{"compound": "K3Cu2PuCl9", "space_group": "C2/m", "method": "r²SCAN+U+rVV10", "E_f [eV per atom]": -1.8}